| compound | case | method | remark | log10 of the frequency factor for desorption of the gaseous product in s⁻¹ at 250 °C | log10 k in s⁻¹ for the product desorption step at 250 °C |
|---|---|---|---|---|---|
| amorphous SiO2 with 4.1 OH per nm² | reaction O-H* + Ru(EtCp)2 → O-Ru(EtCp)* + EtCpH (Ru(EtCp)2 = bis(ethylcyclopentadienyl)ruthenium) at a full inhibitor layer of benzotriazole (bound by benzotriazole + OH* → C6H4N3* + H2O; 2.1 per nm²), 1.45 nm² cell, gas at 10 Pa | transition-state theory on r2SCAN+rVV10 | not checked against measurements; one patch of a glass that a learned potential made; the separated products may be too high; the slab has a lower form; with estimated vibrations | 20.5 | 10.9 |